## InAl2As2P in P3m1
PET-OMat-S (machine-learned potential) results
enthalpy of mixing ΔH_mix from the P3m1 end members InAl2As3 and InAl2P3: 11.60 meV per atom